Calculated properties

formula & symmetry & theory & site-resolved magnetic moment (Zn) [μB] \\
\hline
Y$_4$ZnN$_3$ & P6$_3$/mmc, No. 194 & r2SCAN & 0.11 \\